Simulation summary

DFT (PBEsol) predicts that anatase TiO2 ((112) film at -0.5% biaxial strain, space group C2/c, the ideal anatase cell's axes a ≤ b) (remark: not checked against measurements) has a lattice constant a of 3.767 angstrom, a lattice parameter b of 3.767 angstrom, a lattice parameter c of 9.527 angstrom, a unit-cell volume per formula unit (V/Z) of 33.80 Å3 and a max. cell-angle deviation from 90° of 0.5 deg.
a collision-limit estimate on PBE0-D3(BJ) predicts that the gas-phase reaction [La(OEt)3]2 → 2 La(OEt)3 (remark: not checked against measurements) has an upper-limit estimate of log10(k∞ / s⁻¹) at T = 200 °C of -0.9, an upper-limit estimate of log10(k∞ / s⁻¹) at T = 300 °C of 3.1 and an upper-limit estimate of log10(k∞ / s⁻¹) at T = 400 °C of 6.0.